hydrogenated a-C containing 36 atom % H (C96H54 supercell), one Xe atom, at one cell's bottleneck, in a ring of 15 C atoms, centred 0.39 Å from the nearest atom of the undisturbed glass, closest contact Xe to C 2.04 Å, at the transition state by r2SCAN+rVV10 (remark: the glass is a bond-switching model; the gas is partly an ion, which semilocal DFT favours) -> net Bader charge of the xenon atom 0.48 e, max. glass-atom displacement 2.19 Å, strain energy E_strain of the host glass 4.94 eV
CH3CH2CHCH adsorbed on Si-terminated PtSi(011) (axes b < a < c) by rev-vdW-DF2 -> net Bader charge of the adsorbate -0.64 e, adsorption-induced work function shift Δφ for a surface area of 1.58 nm² per adsorbate -0.36 eV, highest harmonic wavenumber of the adsorbate 3018 cm⁻¹
splitting of Nb(CO)4* into Nb(CO)3* and CO* on the NbSi2(10-12) surface with silicon as the outermost layer by harmonic transition-state theory on RPBE//rev-vdW-DF2 -> log₁₀(k_−1/s⁻¹), reverse step, per site with θ = 1 for each reacting adsorbate, T = 300 °C 2.9
bare Ir(111), C atom (in C4MoO4; bonded to O and Mo; one of 3 alike) of reacted Mo(CO)6 (split into C4MoO4 (on Ir) and 2 × CO (on Ir)), coverage 0.98 per nm² by RPBE ΔSCF on r2SCAN+rVV10 geometries (remark: its lab check passed, but had no case like this; other products may be lower) -> C 1s core-level binding energy relative to E_F (calibrated against one experimental peak) 285.41 eV
interstitial H near the interface of fully strained Si0.75Ge0.25 on Si(001), Si0.75Ge0.25 side of interface 1, 1.3 Å in, coordinated by 2 Si when charged +1 and by 1 Si when charged -1 by HSE (remark: one site in one model; a metastable level; this method missed its lab check) -> thermodynamic charge-state transition energy (0/-1) from the valence band top of Si0.75Ge0.25 0.34 eV, trap depth below the Si0.75Ge0.25 conduction band edge, 0/-1 transition 0.58 eV, E(0/-1) − E_V, with E_V of Si 0.60 eV, trap depth below the Si conduction band, 0/-1 transition 0.53 eV
gaseous Ir(NH3), name: ammineiridium by CCSD(T)//ωB97X-D3(BJ) (remark: not checked against measurements) -> IE_v 6.95 eV, adiabatic ionization energy (AIE) 6.96 eV, adiabatic electron affinity for forming the anion as weakly bound fragments 0.88 eV, VDE (fragmented anion, loosely held together) 1.90 eV
amorphous InGaZnO_x (In/Ga/Zn molar ratio 3/1/1), O atom (bonded to 4 In; 3.12 Å from the defect) at interstitial H (charge -1; as a hydroxyl; nearest metals In at 2.7 Å, In at 2.8 Å, In at 2.9 Å, In at 3.0 Å and Zn at 3.1 Å) by r²SCAN (remark: not checked against measurements; a learned potential made the glass; metals trap two of the electrons, and in HSE06 such forms are almost never as stable as charge +1; includes a lasting rearrangement of the glass; without the cell's charged background, about 0.2 eV higher per unit of positive charge; with the core hole its sign may differ) -> O 1s XPS binding energy shift (initial-state approximation) referenced to the mean of all O sites in the defect-free film 0.07 eV, initial-state O 1s core-level binding energy shift relative to the same atom in the defect-free structure 0.05 eV
HCN* dissociation to CN* and H* on C54-phase TiSi2(131) with mixed Si/Ti termination (indexed with a < b < c) by harmonic transition-state theory on r2SCAN+rVV10//rev-vdW-DF2 (remark: the same calculation in rev-vdW-DF2 missed its lab check on barriers; the surface itself rearranges) -> 200 °C forward rate constant, log10(k/s⁻¹) 6.8, 300 °C forward rate constant, log10(k/s⁻¹) 8.0, 400 °C forward rate constant, log10(k/s⁻¹) 8.9
4H-carborundum, O_{C}–V_{C}, 4H polytype, charge -1, spin 1/2, on the hexagonal site of C and the quasi-cubic site of C, about Cs symmetry, nucleus: O with 3 Si at 1.81 to 1.85 Å, part of the defect, 2.83 Å from the atom with the most spin by HSE -> ¹⁷O isotropic hyperfine coupling constant -72.9 MHz, anisotropic ¹⁷O hyperfine coupling constant b (A∥ = a + 2b) -1.49 MHz, eQV_zz/h at the ¹⁷O nucleus 6.76 MHz, asymmetry of the EFG tensor 0.06, Voronoi atomic spin population ρ 0.031 electrons, PAW-sphere s spin population of the atom 0.007 electrons
hydroxylated (-111) face of monoclinic-phase ZrO2 bearing 4.5 bridging OH groups per square nanometer, surface Zr atom (bonded to 6 O, and to N of the adsorbate; 1.3 Å below the adsorbate-free surface's top heavy atom) beside intact adsorbed SiMe2(NMe2)2, surface coverage 0.75 nm⁻² by r2SCAN+rVV10 (remark: a bond of the surface opens) -> shortest Zr–O bond length 2.04 Å, largest bonded Zr–O distance 2.24 Å, d(Zr–N_ads) 2.57 Å
bare monoclinic HfO2(-111), surface Hf atom (bonded to 6 O, and to O of the adsorbate; 1.3 Å below the adsorbate-free surface's top heavy atom; one of 2 alike) beside intact adsorbed acetic acid, coverage 0.76 per nm² by r2SCAN+rVV10 (remark: at best metastable, as a reacted form is lower) -> shortest Hf–O bond length 2.09 Å, largest bonded Hf–O distance 2.26 Å, d(Hf–O_ads) 2.10 Å
Ti-doped antipolar orthorhombic Pbca HfO2 with 9.38% of the cation sites occupied by Ti, fully relaxed Hf29Ti3O64 supercell, one special quasi-random structure by GGA-PBEsol (remark: not checked against measurements) -> pseudocubic short-axis length 4.962 Å, length of the middle pseudocubic axis 5.024 Å, length of the longest pseudocubic cell edge 5.195 Å
a-Al2O3 with an OH site density of 7.2 sites/nm², dicarbonyl(methylcyclopentadienyl)(nitrosyl)molybdenum adsorbed on a full inhibitor layer of bis(dimethylamino)dimethylsilane (bound by SiMe2(NMe2)2 + H* → SiC4H12N* + C2H7N; 1.8 per nm²), surface cell area 1.11 nm² by r2SCAN+rVV10 (remark: not checked against measurements; one patch of a glass that a learned potential made; the slab has a lower form) -> adsorption energy for molecular (undissociated) adsorption, negative if favourable -0.64 eV
oxygen–argon neutral-atom pair in isolation, lowest-energy state found, separate α and β spatial orbitals by scalar-relativistic r2SCAN -> expectation value of the total spin-squared operator S² at r = 0.1 Å 2.00, expectation value of the total spin-squared operator S² at r = 0.125 Å 2.00, expectation value of the total spin-squared operator S² at r = 0.15 Å 2.00, expectation value of the total spin-squared operator S² at r = 0.2 Å 2.00, expectation value of the total spin-squared operator S² at r = 0.25 Å 2.00, expectation value of the total spin-squared operator S² at r = 0.3 Å 2.00
rutile TiO2 with 2 Sc for Ti and 1 O vacancy in 8 formula units, lowest arrangement found, (110) film clamped to the lattice of RuO2, space group Imm2, the ideal rutile cell's axes a ≤ b by r2SCAN+rVV10 (remark: not checked against measurements; for one orientation of the dopants) -> length of lattice vector a 4.567 Å, b 4.567 Å, length of lattice vector c 3.108 Å, unit-cell volume per formula unit (V/Z) 32.24 Å^3, maximum angular distortion of the unit cell from 90° 5.8 deg
amorphous InGaZnO4 of low density (5.53 g/cm³), O atom (neighbours Ga at 1.84 Å (which has 4 O), Ga at 1.85 Å (4 O), Zn at 2.05 Å (5 O); 3.44 Å from the defect) at an O vacancy (charge 0; the missing O was bonded to 2 In and 1 Ga; nearest metals In at 1.5 Å, In at 2.0 Å, Ga at 2.9 Å, Ga at 3.2 Å and In at 3.2 Å), 1 eV broadening, energy scale calibrated to ZnO's measured peak by r2SCAN with half a core hole (remark: such values missed their lab check; a learned potential made the glass) -> O K-edge absorption onset at a cross section of 0.25 Mb 532.16 eV, O K-edge XAS centroid (528–548 eV) 539.17 eV, O K-edge XAS peak position (1st of 4 peaks) 535.1 eV, position of the 2nd of 4 oxygen K-edge absorption peaks 537.0 eV, O K-edge XAS peak energy E_peak (3rd of 4) 540.1 eV, O K-edge XAS peak position (4th of 4 peaks) 545.7 eV
gas-phase dissociative electron attachment e⁻ + AlCpMe2 → AlMe2⁻ + Cp by PBE0-D3(BJ)//ωB97X-D3(BJ) (remark: not checked against measurements) -> thermodynamic threshold (T = 0 K) 2.54 eV
gas-phase reaction Ti(NMe2)3(OSiMe3) → Ti(NMe2)3 + OSiMe3 by a collision-limit estimate on PBE0-D3(BJ) (remark: not checked against measurements) -> upper limit of log10 k∞ (k∞ in s⁻¹) at 200 °C -35.9, upper limit of log10 k∞ (k∞ in s⁻¹) at 300 °C -26.2, upper limit of log10 k∞ (k∞ in s⁻¹) at 400 °C -19.4
intermediate in the aqueous cleavage of the Si-Si bond of SiH(SiH3)(OH)-SiH3 (a cluster model of silicon) by water (helped by H3PO4), 3 further explicit waters, etchant at 1 mol/L, associative path; at this point: adduct by ωB97M-V/SMD//B3LYP-D4 -> Wiberg bond index (WBI) for the Si-Si bond to the departing group 0.93, IAO charge on the central Si atom 0.82 e, partial charge on the leaving silicon from intrinsic atomic orbital analysis 0.30 e
interstitial O in amorphous In-Ga-Zn oxide (In:Ga:Zn = 2:1:2), charge -2, as an oxide ion, with O bonded to Zn at 2.02 Å, Zn at 2.06 Å, In at 2.13 Å, In at 2.25 Å by r²SCAN (remark: a learned potential made the glass) -> highest harmonic vibrational frequency of the defect atoms (host fixed) 509 cm⁻¹, Bader partial charge on that oxygen -1.29 e
thermal ALD of Ni2Si on Ni-terminated δ-Ni2Si(100) (axes b < a < c) from Ni(tmeda)Cl2, then SiH3N(CH3)2, doses: 10 Pa for 2 s then 100 Pa for 10 s, with 5 s purges, tmeda: tetramethylethylenediamine by a mean-field microkinetic model on r2SCAN+rVV10//rev-vdW-DF2 (worse than guessing on published processes) (remark: this model missed its lab check; growth from the precursor alone may be false; the model has no sink for the precursor's carbon, so any that stays limits growth; some by-products' volatility is assumed; the precursor may be bound too weakly, as this method favours another spin; saturation is unsure, as dense layers rebuild the surface; self-limited growth, off the film's composition, with solid C favoured; the amount may depend on the film's assumed reach) -> net growth per cycle (GPC) of Ni at 200 °C 23 atoms/nm², net growth per cycle (GPC) of Si at 200 °C 46 atoms/nm², net growth per cycle (GPC) of Ni at 300 °C 29 atoms/nm², net growth per cycle (GPC) of Si at 300 °C 58 atoms/nm²
HfO2 on the In-terminated InP(001) surface, O atom (bonded to 1 Hf at 1.98 Å and 2 In at 2.10 to 2.21 Å; 0.4 Å into the InP from the interface) in a stack by r2SCAN ΔSCF on HSE06 geometries (remark: atoms' shifts narrowly missed their lab check; one small model of the interface; includes this model's interface dipole) -> O 1s XPS peak shift towards higher binding energy from the average position inside the amorphous HfO2 -0.44 eV
amorphous Si3N4 at coverages of 4.3 NH2/nm² and 4.3 NH/nm² after conversion of one N-H* site to N-MoOF3* by MoOF4 with release of HF, reaction MoOF3* + H2 → MoHOF2* + HF, surface cell area 1.16 nm² by r2SCAN+rVV10 (remark: not checked against measurements; an unconfirmed saddle; its edge-sharing tetrahedra may be unusually reactive; one patch of a glass that a learned potential made; the slab has a lower form) -> surface reaction barrier starting from the adsorbed state 1.49 eV, ΔE_TS (vs. separated reactants) 1.41 eV
nitrided SiO2 on 4H-SiC(11-20), C atom (bonded to 1 H at 1.10 Å and 3 Si at 1.87 Å; 0.7 Å into the 4H-SiC from the interface) in a stack by HSE (remark: one small model of the interface) -> ground-state IAO charge of C -1.05 e
wurtzite-type AlN containing Hf at 18.8% of cation sites and charge-balancing cation vacancies at 6.25% of cation sites, fully relaxed Al36Hf9N48 supercell, one special quasi-random structure by r2SCAN+rVV10 -> static k value perpendicular to the c-axis at fixed strain 8.98, low-frequency dielectric constant for E ∥ c, clamped cell 15.66
gas-phase reaction SiEt(NMe2)3 → SiH(NMe2)3 + C2H4 by CCSD(T)//PBE0-D3(BJ) (remark: not checked against measurements) -> ΔH_298K for the reaction 123.3 kJ/mol
fluorine incorporated interstitially at the coincidence phase boundary between (111)-oriented Al3Sc and N-terminated, (111)-oriented TiN, most stable solute position, Γ = 1/0.87 atoms/nm², 1:4 interface supercell, twisted by 0°, TiN lattice strained -3.4% and -3.4% by r²SCAN (remark: an idealized interface, with no sites tried inside the TiN) -> smallest F-Al spacing around the F solute 1.92 Å, smallest F-Sc spacing around the F solute 2.04 Å, smallest F-N spacing around the F solute 2.47 Å, QTAIM charge of the F solute -1.04 e, site volume of the F solute from Voronoi tessellation 10.8 Å^3
C on Se's site in free-standing monolayer GaSe by dielectric-dependent range-separated hybrid r2SCAN (remark: such values missed their lab check) -> (+/0) charge transition level above the VBM 0.47 eV, (+/0) charge transition level below the CBM 3.27 eV, defect level ε(+1/0) with respect to the vacuum level -6.33 eV, (0/−) charge transition level above the VBM 1.77 eV, (0/−) charge transition level below the CBM 1.96 eV, defect level ε(0/-1) with respect to the vacuum level -5.02 eV
MoHI3 adsorbed on Mo(110) by r2SCAN+rVV10//rev-vdW-DF2 (remark: the same calculation in rev-vdW-DF2 missed its lab check; some starts fell apart, so it may be short-lived) -> formation energy (reference species: Mo(s), HI(g), H2(g)) -7.54 eV
boron–argon neutral-atom pair in isolation, lowest-energy state found, separate α and β spatial orbitals by scalar-relativistic r2SCAN -> N_α − N_β at R = 1.3 Å 1, N_α − N_β at R = 1.4 Å 1, N_α − N_β at R = 1.5 Å 1, N_α − N_β at R = 1.6 Å 1, N_α − N_β at R = 1.8 Å 1, N_α − N_β at R = 2 Å 1
indium zinc oxide (amorphous, 1 In per 1 Zn), In atom (bonded to 5 O at 2.06 to 2.21 Å) (the lower in coupling of 2 such), defect-free, melt-quenched sample 2 by r2SCAN with semicore states (remark: such values missed their lab check, which had only other elements; a learned potential made the glass) -> QCC C_Q for In-115 -242 MHz
gaseous P(CF3)2, name: bis(trifluoromethyl)phosphorus by binary-encounter-Bethe (BEB) theory on Hartree-Fock orbitals with an ωB97M-V threshold (remark: not checked against measurements) -> total electron impact ionisation cross-section at 100 eV 10.7 Å², total electron impact ionisation cross-section at 200 eV 9.81 Å², total electron impact ionisation cross-section at 500 eV 6.50 Å², total electron impact ionisation cross-section at 1000 eV 4.15 Å²